orthorhombic CaNiAs2(001) slab (Cmcm), no spin; r²SCAN; work function 4.04 eV
hexagonal Tc3Ge(11-20) slab (P6_3/mmc); r²SCAN; work function 4.30 eV
alpha-Bi(02-21) slab; r2SCAN+rVV10; work function 4.22 eV; vs lab value: Bi (R-3m): work function = 4.25 eV (photoelectric)
tetragonal Fe4CoAl(103) slab (P4/mmm); r²SCAN; work function 4.71 eV
hexagonal Re2Pt2N(0001) slab (P6_3/mmc); r²SCAN; work function 5.75 eV
cubic VW(211) slab (Fd-3m); r²SCAN; work function 4.12 eV
cubic IrCd4(100) slab (Im-3m); r²SCAN; work function 3.78 eV
monoclinic LaPtAuSn2(103) slab (P2_1/m); r²SCAN; work function 4.07 eV